Simulation summary

When a Zn atom (bonded to 4 O; 2.75 Å from the defect) at an O vacancy holding two H (charge 0; as two H on metals; the missing O was bonded to 1 In and 3 Zn; nearest metals Zn at 1.8 Å, In at 1.8 Å, Zn at 2.2 Å, Zn at 2.7 Å and In at 3.2 Å) in amorphous InZnO_x (In/Zn = 1/2) is calculated with DFT (r2SCAN) (remark: such values missed their lab check; a learned potential made the glass), the ⁶⁷Zn NMR quadrupolar coupling parameter C_Q is 24.8 MHz and the η (EFG) is 0.60.
When a Zn atom (bonded to 3 O and 1 H; to 4 O without the defect; 1.75 Å from the defect) at an O vacancy holding one H (charge -1; as H on metal; the missing O was bonded to 1 In, 2 Ga and 1 Zn; nearest metals Zn at 1.9 Å, Ga at 1.9 Å, In at 2.5 Å, Ga at 2.9 Å and Ga at 3.1 Å) in non-crystalline InGaZnO4 is calculated with HSE06 on r²SCAN geometries (remark: such values missed their lab check; a learned potential made the glass; it may ionize in a larger cell; metals trap two of the electrons, and in HSE06 such forms are almost never as stable as charge +1; includes a lasting rearrangement of the glass), the ⁶⁷Zn NMR quadrupolar coupling parameter C_Q is 23.7 MHz.
We ran r²SCAN with semicore states on a Zn atom (bonded to 5 O at 2.00 to 2.14 Å) in amorphous indium gallium zinc oxide with an atomic ratio of In:Ga:Zn = 1:2:1 (defect-free, quenched sample 6) (remark: such values missed their lab check; a learned potential made the glass) and found that its ⁶⁷Zn NMR quadrupolar coupling parameter C_Q is 22.9 MHz.
When a Zn atom (bonded to 5 O and 1 H; to 6 O without the defect; 2.05 Å from the defect) at interstitial H (charge -1; as H on metal; nearest metals Ga at 1.6 Å, Zn at 2.0 Å, Ga at 3.1 Å, Zn at 3.1 Å and Zn at 3.2 Å) in amorphous GaZnO_x (Ga/Zn = 5/1) is calculated with LAK on r²SCAN geometries (remark: such values missed their lab check; a learned potential made the glass; usually not the lowest form at this charge; includes a lasting rearrangement of the glass), the ⁶⁷Zn NMR quadrupolar coupling parameter C_Q is -14.6 MHz.